DFT results

crystal, space group, theory, remark, result
hexagonal Y5Ge3(0001) slab, "P63/mcm, No. 193", r2SCAN, -, WF 2.34 eV
I4/mmm Ca4Sb2O(001) on Fm-3m CdO(100), -, r²SCAN+rVV10 with HSE06 band edges, -, valence band discontinuity ΔE_v (positive if higher in Ca4Sb2O) 1.62 eV; conduction band discontinuity ΔE_c (positive if higher in Ca4Sb2O) 2.10 eV
NiB(110)/Ca3WO6(10-1) junction, -, r²SCAN+rVV10, this method failed a lab check: work of separation, work of separation W_sep 1.57 J/m²
Pm-3n Nb3Ge(111) on R-3m NiBr2(0001), -, r²SCAN+rVV10, -, minimum atom–atom distance between film and substrate 2.71 Å; potential step due to the interface dipole -1.23 eV